Crystal  Case  Method  Remark  Result
m-ZrO₂ (001) slab in vacuum (P21/c, 6 cation layers)  2×1 cell, bare, 1 Al on Zr sites and 1 F on O sites per 54 Å² cell, dopants in the second cation layer  PBEsol on r2SCAN+rVV10 geometries  not checked against measurements  solution energy (taking up corundum and HF and giving off monoclinic ZrO2 and H2O) -0.235 eV per Al; change on doping in the vacuum-level step (face near the dopants minus far face) -0.04 eV
free-standing rutile (P42/mnm) TiO₂(110) slab with 6 cation layers  1 Al (on Ti) + 1 H (interstitial) per 38 Å² 2×1 cell, clean faces, dopants in the first cation layer  LDA on r2SCAN+rVV10 geometries  not checked against measurements  solution energy (taking up corundum and H2O and giving off rutile TiO2) -0.227 eV per Al; change on doping in the vacuum-level step (face near the dopants minus far face) -0.87 eV